A neutral gallium self-interstitial in lacunar spinel GaNb<sub>4</sub>Se<sub>8</sub> (26 atoms/cell) was studied in WC, where its mean density of states in a window of roughly ±0.4 eV centred on E<sub>F</sub> equals 0.417 states/eV per atom. Fluorine replacing oxygen (6-fold site) in BaFe<sub>2</sub>PbO<sub>6</sub> in P4/mmm, tetragonal (8.33% F substitution) was studied in PBE+U, where its mean density of states in a window of roughly ±0.4 eV centred on E<sub>F</sub> equals 0.205 states/eV per atom, its spin polarization near E<sub>F</sub> equals 58.02 %, its net spin magnetization integrated over the cell equals 17.03 μB and its maximum atom-resolved spin moment equals 3.863 μB. Within optB88-vdW, a neutral silicon antisite on the arsenic site in ZnSiAsSb in R3m, rhombohedral (28 atoms/cell) is found to have a mean density of states in a window of roughly ±0.4 eV centred on E<sub>F</sub> of 0.140 states/eV per atom. Bismuth replacing molybdenum (site 4 of 4) in ordered W<sub>0.125</sub>Mo<sub>0.875</sub>N in P-6m2, hexagonal (14.3% Bi substitution) was studied in DFT (PBEsol), where its mean density of states in a window of roughly ±0.4 eV centred on E<sub>F</sub> equals 0.334 states/eV per atom. W2Nb2AsP3 in Fmm2 was studied in DFT (PBE), where its mean density of states in a window of roughly ±0.4 eV centred on E<sub>F</sub> equals 0.392 states/eV per atom. Nb<sub>2</sub>Mo<sub>4</sub>IrPt in Pm, monoclinic was studied in DFT (r2SCAN), where its mean density of states in a window of roughly ±0.4 eV centred on E<sub>F</sub> equals 0.990 states/eV per atom. Nitrogen replacing carbon (next to 4 Si) in GeSi<sub>3</sub>C<sub>3</sub>Sn in P3m1, trigonal (16.7% N substitution) was studied in DFT (PBE), where its mean density of states in a window of roughly ±0.4 eV centred on E<sub>F</sub> equals 0.171 states/eV per atom. Within RPBE, ordered Al<sub>0.75</sub>In<sub>0.25</sub>Sb in Pm-3m, cubic (remark: doubtful) is found to have a mean density of states in a window of roughly ±0.4 eV centred on E<sub>F</sub> of 0.507 states/eV per atom.